Calculated properties

[r2SCAN] ordered Mg0.2Zn0.8O (P3m1), small hole polaron (remark: no self-trapped carrier was found): EST = 0.00 eV
[r2SCAN] TiMg6O8 (Fm-3m), small electron polaron: EST = 0.86 eV, Ec − Et = 1.91 eV, structural distortion energy ΔE_dist = 1.05 eV
[r2SCAN+rVV10] CdAg2SiTe2Se2 (C2), small electron polaron (remark: no self-trapped carrier was found): EST = 0.00 eV
[r2SCAN] MgP2O6 (C2/c), self-trapped hole: EST = 1.04 eV, trap level above the valence band edge = 2.54 eV, structural distortion energy ΔE_dist = 1.50 eV, migration barrier = 0.23 eV
[r2SCAN+rVV10] ordered Mg0.2Cd0.8S (I-4), small hole polaron (remark: no self-trapped carrier was found): EST = 0.00 eV
[r2SCAN+rVV10] AlTbSr2Se5 (Cmc21), small electron polaron (remark: no self-trapped carrier was found): EST = 0.00 eV
[r2SCAN] Na3BP2 (P21/c), small hole polaron (remark: no self-trapped carrier was found): EST = 0.00 eV
[r2SCAN] Ti2Sr5N6 (C2/c), small hole polaron: EST = 0.13 eV, trap level above the valence band edge = 0.60 eV, structural distortion energy ΔE_dist = 0.47 eV
[r2SCAN] Mg2ZnN2 (I4/mmm), self-trapped hole (remark: no self-trapped carrier was found): EST = 0.00 eV
[r2SCAN] IrSbP (P21/c), small electron polaron (remark: no self-trapped carrier was found): EST = 0.00 eV
[r2SCAN+rVV10] Nb6LiCl19 (Pmma), small electron polaron: EST = 0.17 eV, Ec − Et = 0.42 eV, structural distortion energy ΔE_dist = 0.25 eV
[r2SCAN] Ti3Y4GeO14 (R-3m), small hole polaron: EST = 0.52 eV, trap level above the valence band edge = 1.61 eV, structural distortion energy ΔE_dist = 1.09 eV, migration barrier = 0.27 eV